compound  system  method  result
third transition state in the aqueous cleavage of the Si-O bond of Si(OH)2F-OSi(OH)3 (a cluster model of SiO2) by water (helped by acetic acid)  3 further explicit waters, etchant at 1 mol/L, associative path; at this point: Si-O breaks  B3LYP-D4/C-PCM  Si–O distance to the leaving group 2.302 Å; magnitude of the unstable-mode frequency 91 cm⁻¹
transition state of the gas-phase reaction Al(CH3CH(CH3)O)(CH3)2 + Si(NH2)4 → Al(CH3)2(NH2) + Si(NH2)3(OCH(CH3)2)  singlet path, step 1 of 2; second reactant: a molecular model of an amino group; surface modeled: silicon nitride  ωB97X-D3(BJ)  Si-O bond distance (bond that forms during the reaction) 1.93 Å; Mayer bond order for the silicon–oxygen bond established in the course of the reaction 0.56